Computed values

monoclinic CoTa2O6 [C2/c], transition: Curie
functional: r2SCAN+U fit to orders
Curie-Weiss temperature from energy mapping: 12 K

Mn2Si2O7 [C2/m]
functional: r2SCAN+U+rVV10
cell volume per atom: 11.0 Å³ per atom

NbBe2 [Fd-3m]
functional: DFT (r2SCAN)
crystallographic density Dx: 5.29 g/cm^3
energy relative to competing phases: 20 meV/atom
DOS(EF): 0.46 per eV per atom
lab value: density 5.279 g/cm³ (X-ray density)

orthorhombic AgGe4P3 [Amm2]
functional: DFT (r2SCAN)
crystallographic density Dx: 4.74 g/cm^3
energy relative to competing phases: 46 meV/atom
cohesive energy: 3.56 eV atom⁻¹
DOS(EF): 0.117 per eV per atom